Ni3PdSr2As4 (P-4m2) by GGA-PBEsol -> C33 172.7 GPa, C44 54.80 GPa, isotropic Poisson ratio (VRH) 0.309
2H-NbS2, Se_Nb center, 1 in every 8 substituted by rVV10 -> substitutional energy 4.52 eV
V2CaO6 (C2/m), Pb_V center, 1 in every 6 substituted by PBEsol+U -> total spin magnetic moment of the cell 0.999 μ_B, largest single-site spin moment (m_max) 0.658 μ_B
Ti4Hf3CN6 (R3m), Sn_Ti center (site 3 of 4), 25% Sn substitution by r²SCAN -> electronic DOS in a window of about ±0.4 eV centered on the Fermi energy 0.287 states/eV per atom
Hf4CaSr3Sb8 (R-3m) by GGA-PBEsol -> enthalpy of formation -0.75 eV per atom
Cd3ZnS2Te2 (P3m1), (11-20) surface, 4.3 Å film by r²SCAN -> electron affinity (EA) 3.28 eV
(100) AlIr2HfSr surface (I-4m2), 8.5 Å thick by r²SCAN -> electron work function 3.49 eV
AlNb4SiC2 (P-6m2) by LDA -> electronic DOS in a window of about ±0.4 eV centered on the Fermi energy 0.394 states/eV per atom
(11-20) GaAuZr surface (P63mc), 6.5 Å thick by AM05 -> electronic DOS in a window of about ±0.2 eV centered on the Fermi energy 0.971 states/eV per atom
AlSc3N2 (P63/mmc), neutral V_Al center, 48-atom supercell, referenced to the pure elements by HSE (remark: doubtful: it includes the strain energy of another functional's geometry) -> formation energy 2.40 eV
wurtz-stannite GaCd2AgS4, Bi_S center (site 3 of 3), 1 in every 16 substituted by optB86b-vdW -> total spin magnetic moment of the cell 0.998 μ_B
ZrSc5P6 (C2/m) by GGA-PBEsol -> electronic DOS in a window of about ±0.4 eV centered on the Fermi energy 0.198 states/eV per atom, G_VRH 72.81 GPa, VRH Young's modulus 179.3 GPa, isotropic Poisson ratio (VRH) 0.232, polycrystalline longitudinal sound velocity 7.351 km s⁻¹, polycrystalline transverse sound velocity 4.345 km s⁻¹
(100) Ga2Mn2Sc2C surface (C2/m), 13.0 Å thick by HSE -> electronic DOS in a window of about ±0.2 eV centered on the Fermi energy 0.352 states/eV per atom, spin polarization around the Fermi energy 24.14 %, largest single-site spin moment (m_max) 3.902 μ_B
NdAsO4 (I41/a) by HSE -> magnetization M 0.50 Bohr magnetons per atom
Pb3MgS3Se (R3m), neutral V_Pb center (site 2 of 3), 32-atom supercell, referenced to the pure elements by MS0 (remark: doubtful: it includes the strain energy of another functional's geometry) -> formation energy 1.98 eV
Ru8GeSi7 (P4/mmm), neutral V_Ru center (next to 8 Si), 32-atom supercell, referenced to the pure elements by r²SCAN -> formation energy 2.59 eV